Calculated properties

DFT (PBE) gives pyrite IrTe2(001) (6.5 Å thick film) a density of states within about 0.2 eV of the Fermi level of 0.969 states/eV per atom.
DFT (LDA) predicts that MnNi2Al(110) (Fm-3m) (8.1 Å thick film) has a density of states within about 0.2 eV of the Fermi level of 0.652 states/eV per atom, a spin polarisation near the Fermi level of -17.30 % and a largest spin moment on one atom of 3.689 μB.
PBE+D3(BJ) gives a sheet of 6R-TaS2 (R3m) (1 layer) a density of states within about 0.2 eV of the Fermi level of 0.492 states/eV per atom.
RPBE predicts that a (10-10)-oriented slab of SnCu (roughly 7 Å in thickness, outermost Sn sites occupied by Au) has a density of states within about 0.2 eV of the Fermi level of 0.448 states/eV per atom.
DFT (PBE) predicts that the (110) surface of Li2AgSn (Fm-3m) (9.2 Å film) has a density of states within about 0.2 eV of the Fermi level of 0.391 states/eV per atom.
LDA (VWN) predicts that a freestanding sheet of VAsBr (P3m1) (2L) has a density of states within about 0.2 eV of the Fermi level of 1.029 states/eV per atom and a largest spin moment on one atom of 0.000 μB.
DFT (LDA) gives rock-salt TiN(110) (Fm-3m) (9.0 Å thick film) a density of states within about 0.2 eV of the Fermi level of 0.374 states/eV per atom.
DFT (LDA) predicts that a sheet of ZrTe2 (P-3m1) (2 layers) has a density of states within about 0.2 eV of the Fermi level of 0.312 states/eV per atom.
DFT (PBEsol) gives AgCu2Sn (Pmmn) a density of states within about 0.2 eV of the Fermi level of 0.258 states/eV per atom.
DFT (PBEsol) predicts that hcp Au(0001) (17.0 Å thick film) has a density of states within about 0.2 eV of the Fermi level of 0.320 states/eV per atom.
DFT (PBE) predicts that the (11-20) surface of MnCoPb (P63/mmc) (9.0 Å film) has a density of states within about 0.2 eV of the Fermi level of 1.034 states/eV per atom, a spin polarisation near the Fermi level of -28.66 % and a largest spin moment on one atom of 3.498 μB.
DFT (PBEsol) gives NbGaC2(11-20) (P-3m1) (8.8 Å thick film) a density of states within about 0.2 eV of the Fermi level of 0.185 states/eV per atom.